First-principles data

Within PBEsol on HSE06 geometries, F(C)-Mg(Si) in 4H-SiC (4H polytype, charge 0, spin 1/2, on the hexagonal site of C and the quasi-cubic site of Si, about C1 symmetry, nucleus: Si with 4 C at 1.86 to 1.89 Å, 2.93 Å from the atom with the most spin) (remark: this charge is never the stable one; the isotropic part lacks core polarization) is found to have an A_iso(²⁹Si) of -18.7 MHz and a ²⁹Si dipolar hyperfine coupling T (A∥ = a_iso + 2T) of -1.59 MHz. Hf(Si)-O(i) in alpha-quartz SiO2 (space group No. 154) (charge +2, spin 1, about C1 symmetry, nucleus: Si with 4 O at 1.56 to 1.90 Å, 2.73 Å from the atom with the most spin) was studied in HSE (remark: the isotropic part lacks core polarization), where its A_iso(²⁹Si) equals -12.3 MHz and its ²⁹Si dipolar hyperfine coupling T (A∥ = a_iso + 2T) equals -2.87 MHz. N on Si's site next to Se on Si's site in diamond cubic Si (space group Fd-3m) (charge 0, spin 1/2, about C3v symmetry, nucleus: Si with 3 Si at 2.33 to 2.35 Å and 1 Se at 2.42 Å, with the most spin, mean of 3 alike) was studied in DD-PBE0 on HSE06 geometries (remark: the cell is far too small for this state; sensitive to the k-mesh; the isotropic part lacks core polarization), where its A_iso(²⁹Si) equals -10.5 MHz and its ²⁹Si dipolar hyperfine coupling T (A∥ = a_iso + 2T) equals -5.73 MHz. B(Si)-Hf(Si) in beta-Si3N4 (charge 0, spin 1/2, about Cs symmetry, nucleus: Si with 4 N at 1.73 to 1.75 Å, 3.31 Å from the atom with the most spin, mean of 2 alike) was studied in DD-PBE0 on HSE06 geometries (remark: the isotropic part lacks core polarization), where its A_iso(²⁹Si) equals 3.60 MHz and its ²⁹Si dipolar hyperfine coupling T (A∥ = a_iso + 2T) equals -0.43 MHz.